1. bare Ru(0001), band of the rock of CH3 bonded to Si (the lower in wavenumber of 2 such; 3 modes per cell) at the reacting site after the step SiMe3* → SiMe2* + Me* (earlier: SiMe3(NMe2) dissociates at its bond to NMe2), 1.0 nm² cell: DFT-PBEsol (remark: not checked against measurements; the product may have lower forms) IIR per cell (E ⊥ surface) 11 km/mol
2. the reaction Hf(HBr)NBr3* → HfNBr3* + HBr* on Hf/N-terminated HfN(100): harmonic transition-state theory on rev-vdW-DF2 (remark: this method missed its lab check on barriers; freeing the products takes more than this barrier; only an estimate, as no saddle converged; a reactant or product has no intact minimum) log10 of the forward rate constant in s⁻¹ at 200 °C 9.5, log10 of the forward rate constant in s⁻¹ at 300 °C 10.0, log10 of the forward rate constant in s⁻¹ at 400 °C 10.2
3. sphalerite-type ZnO with Al occupying 12.5% of the cation sublattice and compensating vacancies occupying 6.25% of it, stress-free, Zn39Al6O48 SQS supercell, one configuration: DFT-PBEsol a 4.518 Å
4. gaseous GeHMe2, name: hydridodimethylgermanium: binary-encounter-Bethe (BEB) theory on G0W0 levels//ωB97X-D3(BJ) (remark: not checked against measurements) total ionization cross section at an incident electron energy of 50 eV 10.7 Å², total ionization cross section at an incident electron energy of 70 eV 10.9 Å², total ionization cross section at an incident electron energy of 100 eV 10.2 Å², total ionization cross section at an incident electron energy of 200 eV 7.73 Å², total ionization cross section at an incident electron energy of 500 eV 4.36 Å², total ionization cross section at an incident electron energy of 1000 eV 2.60 Å²
5. zirconium disilicide (ZrSi2) (Cmcm), vacancy-mediated migration of tungsten, on Zr's site, paired with a Zr vacancy, axes c < a < b, rich limits from the pure elements or spontaneous vacancy formation, competing phases ignored: RPBE on r2SCAN geometries (remark: the same calculation in r2SCAN missed its lab check; an upper bound; diffusion in real samples may be far faster) activation energy for diffusion including vacancy formation in the zirconium-rich limit 7.16 eV, activation energy for diffusion including vacancy formation in the silicon-rich limit 5.50 eV
6. bare β-Si3N4 (0001) surface, C atom (bonded to H, O and 2 C; one of 4 alike) of intact adsorbed Ti(OiPr)4, adsorbed at a surface density of 0.67 × 10¹⁴ per cm²: r2SCAN ΔSCF on r2SCAN+rVV10 geometries (remark: not checked against measurements; the surface is metastable, as it has a lower form) core-level C 1s binding-energy shift (relative to C bonded to H, O and 2 C in gaseous Ti(OiPr)4) 0.67 eV, initial-state part of the C 1s shift (relative to C bonded to H, O and 2 C in gaseous Ti(OiPr)4) 1.73 eV, final-state (screening) part of the C 1s shift (relative to C bonded to H, O and 2 C in gaseous Ti(OiPr)4) -1.06 eV
7. ZnSnO3 with an amorphous structure, reaction Zn-O + HF → Zn-F + H-O of one molecule with one Zn-O bond, minimum over the sampled bonds of this type: r2SCAN+rVV10 (remark: this method missed its lab check on reaction energies; a learned potential made the glass; the search is unsure in glasses with a metal; the attacked bond doesn't fully break; includes a lasting rearrangement of the glass) ΔE_rxn (vs. free molecule + empty glass, negative = favourable) -1.72 eV
8. single He atom inserted into amorphous W2N, single cell, highest saddle of the easiest percolating path, neighbours W 1.85, W 2.04, N 2.27 Å, no ZPE: RPBE on rescaled r2SCAN geometries (remark: not checked against measurements; for H in metallic glasses such barriers are mostly above the measured ones; a learned potential made the glass) permeation barrier per He atom with respect to He gas 4.14 eV, diffusion activation energy ED 2.74 eV
9. hydrogen interstitial (H_i) in amorphous In-Sn oxide with In:Sn = 5:1, avg. over sites: HISS (remark: a learned potential made the glass; not checked against measurements; some of its traps are shallow in r2SCAN, and may ionise in a larger cell) energy change from the hydride to a hydroxyl with two neighboring trapped electrons at charge -1 -0.44 eV
10. baddeleyite-type hafnium oxide, defect pair of titanium substituting for hafnium and the nitrogen interstitial, charge +2, C1 symmetry, local vibrational mode: the 2nd highest of 2, an asymmetric O-N-O stretch: RPBE at r2SCAN's lattice (remark: its lab check passed, but had no case like this) ω_harm 904 cm-1
11. glassy In2O3, O atom (bonded to 3 In; 3.06 Å from the defect) at an O vacancy (charge +2; the missing O was bonded to 4 In; nearest metals In at 2.5 Å, In at 2.5 Å, In at 2.5 Å, In at 2.7 Å and In at 3.5 Å): DFT-r2SCAN (remark: not checked against measurements; a learned potential made the glass; without the cell's charged background, about 0.2 eV higher per unit of positive charge; with the core hole its sign may differ) initial-state ΔBE(O 1s) vs. the O mean in the defect-free film -0.02 eV, O 1s binding energy shift in the initial-state approximation, relative to the same atom without the defect 0.24 eV
12. surface reaction Ni(CH2CHCH2)2_ad → Ni(CH2CHCH2)(CH2CHCH)_ad + H_ad on Si-terminated NiSi2(111) in the presence of 7.8 coadsorbed Cl per nm², supercell area of 1.15 nm²: rev-vdW-DF2 (remark: this method missed its lab check on clean surfaces' barriers; the surface itself rearranges; the layer rearranges into a higher form than its reference, and a lower one may exist) Ea,app (from the gas-phase reactant) 1.55 eV
13. amorphous gallium-zinc oxide (2:1 Ga:Zn), O atom (bonded to 2 Ga and 1 Zn; 3.38 Å from the defect) at an O vacancy holding one H (charge +1; as H on metal; the missing O was bonded to 2 Ga and 1 Zn; nearest metals Ga at 1.7 Å, Zn at 1.8 Å, Ga at 3.0 Å, Zn at 3.3 Å and Ga at 3.5 Å): LAK on r2SCAN geometries (remark: such values missed their lab check; a learned potential made the glass) ¹⁷O NMR quadrupolar coupling parameter C_Q 5.00 MHz
14. Mg-Ti co-doped wurtzite AlN with 16.7% Mg and 16.7% Ti on the cation sites, (0001) film under +1% biaxial strain, one quasirandom Al32Mg8Ti8N48 supercell, lowest of the unconstrained polarization-reversal paths found, 48 f.u. reversed: DFT-PBEsol (remark: not checked against measurements) energy barrier for polarization reversal 61.9 meV per formula unit
15. subsurface interstitial N under the stepped Ir(211) surface, the most weakly bound atom of an adsorbed layer of 9.6 N atoms/nm² (7 per cell), with the others left on the surface, most stable site up to 2.15 Å deep: RPBE on rescaled rev-vdW-DF2 geometries (remark: the same calculation in rev-vdW-DF2 missed its lab check on pure metals; reference state: metastable, as a structure with two adatoms bonded lies lower) energy difference ΔE with respect to N at the surface adsorption site 1.10 eV
16. product complex of the gas-phase silylation Ir(EtCp)(CO)2 + SiH4 → Ir(SiH3)(CO)2 + EtCpH, singlet; EtCpH: 1-ethylcyclopentadiene: ωB97X-D3(BJ) d(H–C) for the bond formed by the reaction 1.10 Å, Mayer bond order (MBO) of the H–C bond created during the reaction 0.95
17. gas-phase ion-pair formation e⁻ + BMe2(acac) → BMe2⁺ + acac⁻ + e⁻, acac: acetylacetonato: B2GP-PLYP-D3(BJ)//ωB97X-D3(BJ) (remark: not checked against measurements) thermochemical threshold at 0 K 8.83 eV
18. interstitial O near the interface of SiO2 on 4H-SiC(11-20), 0.8 Å into the amorphous SiO2 from interface 1, bonded to 2 Si at charge +1, bonded to 2 Si at charge -2, Fermi level at the VBM of 4H-SiC, against O2 molecules: DFT-HSE06 (remark: one site in one model; its rebonding leaves an atom further out short of a bond; the defect moves or rebonds away from this site; its depth differs with its charge; not checked against measurements) formation energy of the defect with charge q = -1 1.33 eV
19. amorphous gallium-zinc oxide (1:1 Ga:Zn), O atom (neighbours Ga at 1.82 Å (which has 4 O), Ga at 1.93 Å (5 O), Zn at 2.01 Å (4 O); 1.91 Å from the defect) at an O vacancy (charge +2; the missing O was bonded to 2 Ga and 1 Zn; nearest metals Zn at 2.1 Å, Ga at 2.1 Å, Ga at 2.5 Å, Ga at 3.1 Å and Ga at 3.7 Å), 1 eV broadening, energies calibrated against the measured ZnO peak: r2SCAN with half a core hole (remark: not checked against measurements; a learned potential made the glass; includes a lasting rearrangement of the glass) peak absorption cross section at the oxygen K edge (1st peak out of 3) 1.28 Mb, O K-edge absorption cross section at the 2nd of 3 peaks 0.56 Mb, peak absorption cross section σ_peak at the oxygen K edge (3rd peak out of 3) 0.60 Mb
20. otherwise clean AlN(11-20), reaction H2O(g) + H* → OH* + H2(g) (exchange with a surface group; the molecule's H atom bonds to the surface group's H atom, and the rest of the molecule stays on the surface) at a surface Al atom, 1.07 nm² cell: r2SCAN+rVV10 (remark: the saddle may be that of another motion; so low a frequency is only rough) lower limit for the imaginary reaction-coordinate frequency of the activated complex 116 cm-1
21. amorphous gallium-zinc oxide (1:2 Ga:Zn), O atom (neighbours Zn at 1.89 Å (which has 4 O), Zn at 1.92 Å (4 O), Zn at 2.00 Å (4 O), Zn at 2.13 Å (3 O); 3.31 Å from the defect) at an O vacancy (charge 0; the missing O was bonded to 1 Ga and 2 Zn; nearest metals Zn at 1.6 Å, Zn at 1.6 Å, Ga at 1.6 Å, Zn at 3.3 Å and Zn at 3.4 Å), 1 eV broadening, energies calibrated against the measured ZnO peak: r2SCAN with a full core hole (remark: such values missed their lab check; a learned potential made the glass) onset energy of the oxygen K-edge NEXAFS spectrum at the 0.25 Mb level 531.96 eV, centre of gravity of the oxygen K-edge X-ray absorption spectrum over 528–548 eV 538.74 eV, O K-edge XAS peak position (1st of 3 peaks) 535.2 eV, absorption peak position E_peak at the O K edge (peak 2 of 3) 540.4 eV, O K-edge absorption peak energy (3rd of 3 peaks) 546.3 eV
22. amorphous In-Ga oxide (In:Ga = 1:5), O atom (bonded to 3 Ga at 1.84 to 1.95 Å), defect-free, quenched sample 6: DFT-r2SCAN (remark: such values missed their lab check; a learned potential made the glass) ¹⁷O NMR quadrupolar coupling parameter C_Q 5.46 MHz, EFG tensor asymmetry 0.17
23. interstitial hydrogen near the interface between SiO2 and Si(001), d = 2.7 Å from interface 1 into a-SiO2, bonding: 1 O (q = +1), 1 Si (q = -1): DFT-HSE06 (remark: one site in one model; a metastable level; this method missed its lab check) 0/-1 CTL with respect to the VBM of Si 0.54 eV, thermodynamic transition level (0/-1), energy below the conduction band minimum of Si 0.59 eV, Et − Ev (0/-1), a-SiO2 4.18 eV, (0/-1) charge transition level below the CBM of amorphous SiO2 3.29 eV
24. GaN (0001) face bearing H2O on one in four first-layer Ga atoms and OH on all the others, once Br has displaced 8.6 OH/nm², reaction OH(surface) + HBr(g) → Br(surface) + H2O(g), 1.05 nm² supercell: HSE06//r2SCAN+rVV10 (remark: not checked against measurements; a rebuilt layer, which a real surface needn't reach; the polar slab has an unscreened field; the starting surface has a lower form) avg. reaction energy, zero to current coverage -0.33 eV, mean differential reaction energy over the coverage step from 5.7 per nm² to this coverage 0.29 eV